Calculated properties

Formula	Method	Remark	Result
an O vacancy holding one H in amorphous In-Ga-Zn oxide (In:Ga:Zn = 1:2:1)	HISS	a learned potential made the glass; not checked against measurements	σ(ΔE) over sites per H for vacancy filling from H2(g), q_empty = 0, q_filled = +1, EF = E_CBM 0.37 eV; σ(ΔE) over sites per H for vacancy filling from H2(g), q_empty = +2, q_filled = +1, EF = E_CBM 0.55 eV
H-occupied O vacancy in amorphous In-Zn oxide with In:Zn = 5:1	DD-PBE0	a learned potential made the glass; not checked against measurements	σ(ΔE) over sites per H for vacancy filling from H2(g), q_empty = +2, q_filled = +1, EF = E_CBM 0.50 eV; σ(ΔE) over sites per H for vacancy filling from H2(g), q_empty = 0, q_filled = +1, EF = E_CBM 0.60 eV
an O vacancy holding one H in amorphous In-Ga-Zn oxide (In:Ga:Zn = 2:1:3)	DD-PBE0	a learned potential made the glass; not checked against measurements	σ(ΔE) over sites per H for vacancy filling from H2(g), q_empty = 0, q_filled = +1, EF = E_CBM 0.46 eV; σ(ΔE) over sites per H for vacancy filling from H2(g), q_empty = +2, q_filled = +1, EF = E_CBM 0.44 eV
O vacancy occupied by two H in amorphous In-Ga-Zn oxide with In:Ga:Zn = 2:3:1	HISS	a learned potential made the glass; not checked against measurements	σ(ΔE) over sites per H for vacancy filling from H2(g), q_empty = 0, q_filled = 0, EF = E_CBM 0.20 eV; σ(ΔE) over sites per H for vacancy filling from H2(g), q_empty = +2, q_filled = 0, EF = E_CBM 0.45 eV
O vacancy occupied by a single H atom in amorphous In-Ga-Zn-O (In:Ga:Zn = 3:2:1)	DFT-HSE06	a learned potential made the glass; not checked against measurements	σ(ΔE) over sites per H for vacancy filling from H2(g), q_empty = 0, q_filled = +1, EF = E_CBM 0.37 eV; σ(ΔE) over sites per H for vacancy filling from H2(g), q_empty = +2, q_filled = +1, EF = E_CBM 0.32 eV
an O vacancy holding one H in amorphous In-Zn oxide (In:Zn = 1:5)	DD-PBE0	a learned potential made the glass; not checked against measurements	σ(ΔE) over sites per H for vacancy filling from H2(g), q_empty = 0, q_filled = +1, EF = E_CBM 0.32 eV; σ(ΔE) over sites per H for vacancy filling from H2(g), q_empty = +2, q_filled = +1, EF = E_CBM 0.44 eV
an O vacancy holding two H in amorphous InGaZnO4 (cooled at 270 K/ps)	DD-PBE0	a learned potential made the glass; not checked against measurements	σ(ΔE) over sites per H for vacancy filling from H2(g), q_empty = 0, q_filled = 0, EF = E_CBM 0.24 eV; σ(ΔE) over sites per H for vacancy filling from H2(g), q_empty = +2, q_filled = 0, EF = E_CBM 0.44 eV
O vacancy occupied by a single H atom in amorphous In-Ga-Zn-O (In:Ga:Zn = 4:2:3)	DD-PBE0	a learned potential made the glass; not checked against measurements	σ(ΔE) over sites per H for vacancy filling from H2(g), q_empty = 0, q_filled = +1, EF = E_CBM 0.32 eV; σ(ΔE) over sites per H for vacancy filling from H2(g), q_empty = +2, q_filled = +1, EF = E_CBM 0.32 eV
O vacancy with two H inside, in amorphous GaZnO (cation ratio Ga:Zn = 1:1)	DD-PBE0	a learned potential made the glass; not checked against measurements	σ(ΔE) over sites per H for vacancy filling from H2(g), q_empty = 0, q_filled = 0, EF = E_CBM 0.28 eV; σ(ΔE) over sites per H for vacancy filling from H2(g), q_empty = +2, q_filled = 0, EF = E_CBM 0.32 eV
O vacancy occupied by a single H atom in amorphous In-Ga-Zn-O (In:Ga:Zn = 4:1:1)	DD-PBE0	a learned potential made the glass; not checked against measurements	σ(ΔE) over sites per H for vacancy filling from H2(g), q_empty = 0, q_filled = +1, EF = E_CBM 0.21 eV; σ(ΔE) over sites per H for vacancy filling from H2(g), q_empty = +2, q_filled = +1, EF = E_CBM 0.47 eV
O vacancy occupied by two H in amorphous In-Ga-Zn oxide with In:Ga:Zn = 2:1:2	DFT-HSE06	a learned potential made the glass; not checked against measurements	σ(ΔE) over sites per H for vacancy filling from H2(g), q_empty = 0, q_filled = 0, EF = E_CBM 0.20 eV; σ(ΔE) over sites per H for vacancy filling from H2(g), q_empty = +2, q_filled = 0, EF = E_CBM 0.30 eV
O vacancy occupied by a single H atom in amorphous In-Ga-Zn-O (In:Ga:Zn = 5:1:3)	DFT-HSE06	a learned potential made the glass; not checked against measurements	σ(ΔE) over sites per H for vacancy filling from H2(g), q_empty = 0, q_filled = +1, EF = E_CBM 0.33 eV; σ(ΔE) over sites per H for vacancy filling from H2(g), q_empty = +2, q_filled = +1, EF = E_CBM 0.27 eV